First-principles data

Lu5SbTe4 (#166) | r2SCAN, for the best-conducting or the mean polarisation (remark: above a zero of ε1 at 1.89 eV that is too damped to count) | energy of the lowest plasmon for the best-conducting or the mean polarisation 16.92 eV
Ca2ZnAl3 (#166) | r2SCAN, from the optical spectrum | plasma energy of the free electrons 6.04 eV
CsHBr2 (I4/mcm) | r2SCAN+rVV10 | volume 33 Å³ per atom
2H-LiNbS2, temperature: 300, bands: hse06, carriers: holes, doping: 19 | strained cells' levels (r2SCAN, without spin-orbit coupling) | holes' deformation potential 3.0 eV
BaPb2S3 (#164) | r2SCAN+rVV10 | magnetic moment 0.0 μB per atom
NaNbO3 (R3m) | r2SCAN+rVV10 | lowest optical vibration 92 cm⁻¹ | highest vibration at Γ, with the longitudinal shift 891 cm⁻¹ | frequency of Na with the other atoms held 134 cm⁻¹
K3RhAs (P4/nmm), wavelength: 633, thickness: 10 | PBEsol | least plasma energy over polarisations 1.79 eV | width of the clear window above the lowest plasmon 0.00 eV | reflectance at 633 nm 28 % | plasmonic quality −ε1/ε2 at 633 nm 0.00 | lightness L* 62 | redness a* -5
MgCd(SeCN)4 (#2) | r2SCAN, of the electrons alone, at long wavelengths | refractive index 1.901 | birefringence 0.428
Th3ScPb3Bi (R3m) | linear response in r2SCAN | electron-phonon coupling λ in r2SCAN 0.10
ThRu2B2 (#70) | r2SCAN | density 10.19 g/cm³ | energy above competing phases -51 meV/atom | cohesive energy 6.82 eV/atom | states at Fermi level 0.28 per eV per atom
antiperovskite Mg3SbN | HSE06 | magnetic moment 0.0 μB per atom
CsRb2LuF6 (#225) | r2SCAN | formation energy -3.5 eV per atom
NbON (#29) | optB86b-vdW | density 6.51 g/cm³ | energy above competing phases 45 meV/atom
TiGeSi (#63) | r2SCAN with the coupling to phonons | Sommerfeld coefficient γ in r2SCAN 1.96 mJ/(mol K²)
NaBe4As4 (#65) | r2SCAN+rVV10 | formation energy -0.2 eV per atom
CaPoF6 (#1) | r2SCAN | largest Brillouin figure n⁷p²/ρv 167 10⁻⁹ m² s/kg